Computed values

r²SCAN run on amorphous InGaZnO4 quenched at 3 K/ps, In atom (bonded to 5 O; 3.11 Å from the defect) at interstitial H (charge -1; as H on metal; nearest metals Zn at 1.6 Å, Zn at 1.8 Å, Ga at 2.8 Å, Ga at 3.0 Å and In at 3.1 Å) (remark: such values missed their lab check, which had only other elements; a learned potential made the glass; usually not the lowest form at this charge; the sign means little, as η is near 1) finished: quadrupole coupling constant C_Q of ¹¹⁵In = -221 MHz, electric field gradient asymmetry parameter = 0.91